Ni2Fe3Sb(PO4)6 (R3) was studied in HSE06, where its calculated min. direct gap equals 4.13 eV and its calculated band gap including spin-orbit coupling equals 4.12 eV. Within r2SCAN, BaTaRuAs2 (I-4m2) is found to have a mean Ba Bader volume of 26.1 Å3, a mean Ta Bader volume of 15.2 Å3, a mean Ru Bader volume of 20.0 Å3 and a mean As Bader volume of 25.3 Å3. Within r2SCAN, LiVO2(IO3)2 (P21/c) is found to have an elastic constant C46 of 6.7 GPa. Within r²SCAN+U, Tl2UCl6 (P21/c) is found to have a mh* (4° from c*) of 18 mₑ, a hole eff. mass (b direction) of 25 mₑ and a hole effective mass at 4 degrees from the crystallographic a direction of 45 mₑ.